| Crystal | Symmetry | System | Method | Remark | Result | expt. |
|---|---|---|---|---|---|---|
| Hf2TiCN2 | P3m1 | neutral Hf-site vacancy (V_Hf) (next to 6 N), 24-atom supercell | DFT (PBE) | - | density of electronic states g(E) within roughly 0.4 eV on either side of the Fermi level 0.193 states/eV per atom | - |
| NbVO5 | P2/m | - | rSCAN | - | calculated VBM–CBM gap 1.43 eV | - |
| Ga2AlN3 | Cm | - | r2SCAN+D3(BJ) | - | static relative permittivity 9.1 | - |
| W4GaS8 | F-43m | - | DFT (PBE) | - | unit cell dimension a 9.798 Å; crystal density 7.497 g/cm3; average nearest-neighbor distance 2.347 Å; minimum atomic pair distance r_min 2.316 Å | - |
| Sn3ZnO4 | Pmm2 | freestanding sheet, layer number N = 1 | MACE-MPA-0+D3(BJ) (machine-learned potential) | - | cleavage energy 0.46 J/m2 | - |
| HfZrGe2O8 | I-4 | neutral Ge-site vacancy (V_Ge) (site 1 of 2), relative to the pure elements, supercell of 24 atoms | DFT (PBE) | doubtful: it includes the strain energy of another functional's geometry | defect formation enthalpy ΔHf 10.05 eV | - |
| GaAlB2N4 | Amm2 | neutral N vacancy (next to 2 B), 32-atom cell | DFT (PBEsol) | - | total spin magnetic moment of the cell 1 μB; maximum local spin moment 0.079 μB | - |
| HfGeO4 | Cmmm | (100) surface, 9.9 Å film | r2SCAN meta-GGA | - | surface energy 1.21 J/m2 | - |
| Mg2SnO4 | Pbam | - | DFT (PBE) | - | unit cell dimension a 5.214 Å; b lattice parameter 9.939 Å; c lattice constant 3.109 Å; crystal density 4.768 g/cm3; average nearest-neighbor distance 2.052 Å; minimum atomic pair distance r_min 2.024 Å | Mg2SnO4 (Fd-3m): density 4.74 g/cm³ |
| Ta2Nb2C3 | R3m | (11-20) surface plane, 6.2-Å-thick slab | DFT (PBEsol) | - | surface energy 3.60 J/m2 | - |
| CdHgSTe | R3m | (11-20) surface plane, 8.9-Å-thick slab | DFT (PBEsol) | - | calculated Eg^dir 0.947 eV | - |
| TiSSe | P3m1 | freestanding sheet, 3 ML | vdW-DF2 | doubtful | work function φ 5.70 eV | - |
| NbSSe | - | Bi at the Nb position (Bi_Nb) in a sheet, 14.3% Bi-doped | DFT (PBEsol) | doubtful | work function φ 5.82 eV | - |
| ordered Ge0.25Si0.75O2 | P2/m | neutral Ge-on-Si antisite (Ge_Si) (site 2 of 2), 72-atom supercell | HSE06@PBE | - | calculated maximum gap around the Fermi energy 5.493 eV; calculated HOMO-LUMO gap 5.493 eV | - |
| TiMoGe2Si2 | C2 | (100) surface, 4.2 Å film | vdW-DF-cx | - | work function φ 4.51 eV | - |
| YSc4In2N7 | Cm | - | DFT (PBEsol) | - | E_form -1.38 eV per atom | - |